Simulation summary

When CuCdAlS3 (Cm) is calculated with r2SCAN with spin–orbit coupling (remark: The undoped crystal's own electrons and holes change the coefficient by 10 μV/K or more up to 10¹⁸ per cm³ at 900 K, and the second set's often at heavier doping and lower temperature too. Those values hang on the gap, and on giving electrons and holes the same relaxation time. r2SCAN usually makes a gap too narrow. HSE06 gives these bands a gap of 1.93 eV), the intrinsic electron or hole concentration at 600 K is 1.6e+15 cm⁻³ and the intrinsic electron or hole concentration at 900 K is 9.2e+16 cm⁻³.
We ran HSE06 with spin–orbit coupling on Ca2MgBi2 (Cmc21, #36) and found that its intrinsic electron or hole concentration at 300 K is 6.7e+16 cm⁻³, its intrinsic electron or hole concentration at 600 K is 1.5e+18 cm⁻³ and its intrinsic electron or hole concentration at 900 K is 6.1e+18 cm⁻³.
We ran HSE06 with spin–orbit coupling on Bi2MgTe4 (R-3m, #166) and found that its intrinsic electron or hole concentration at 300 K is 9e+15 cm⁻³, its intrinsic electron or hole concentration at 600 K is 9e+17 cm⁻³ and its intrinsic electron or hole concentration at 900 K is 6e+18 cm⁻³.
When Ca4SnS5 (I4, #79) is calculated with r2SCAN with spin–orbit coupling, the intrinsic electron or hole concentration at 900 K is 5.4e+15 cm⁻³.
When BaPdSi (P213, #198) is calculated with r2SCAN with spin–orbit coupling (remark: The undoped crystal's own electrons and holes change the coefficient by 10 μV/K or more up to 10²¹ per cm³ at 300 K, up to 10²¹ at 600 K and up to 10²¹ at 900 K, and the second set's often at heavier doping and lower temperature too. Those values hang on the overlap, and on giving electrons and holes the same relaxation time. HSE06 gives these bands no gap), the intrinsic electron or hole concentration at 300 K is 9.7e+20 cm⁻³, the intrinsic electron or hole concentration at 600 K is 1e+21 cm⁻³ and the intrinsic electron or hole concentration at 900 K is 1.1e+21 cm⁻³.
We ran HSE06 with spin–orbit coupling on Hf2Pt2InSb (I-42d) and found that its intrinsic electron or hole concentration at 600 K is 2.9e+15 cm⁻³ and its intrinsic electron or hole concentration at 900 K is 2e+17 cm⁻³.
We ran DFT-HSE06 on PrAuGe (P63mc) and found that its intrinsic electron or hole concentration at 300 K is 7e+20 cm⁻³, its intrinsic electron or hole concentration at 600 K is 7.5e+20 cm⁻³ and its intrinsic electron or hole concentration at 900 K is 8.4e+20 cm⁻³.
When paracostibite (CoSbS) is calculated with r2SCAN with spin–orbit coupling (remark: The undoped crystal's own electrons and holes change the coefficient by 10 μV/K or more up to 10¹⁹ per cm³ at 600 K and up to 10²⁰ at 900 K, and the second set's often at heavier doping and lower temperature too. Those values, of which some even have their sign reversed, hang on the gap, and on giving electrons and holes the same relaxation time. r2SCAN usually makes a gap too narrow. HSE06 gives these bands a gap of 1.32 eV), the intrinsic electron or hole concentration at 300 K is 5.4e+14 cm⁻³, the intrinsic electron or hole concentration at 600 K is 8.2e+17 cm⁻³ and the intrinsic electron or hole concentration at 900 K is 1.3e+19 cm⁻³.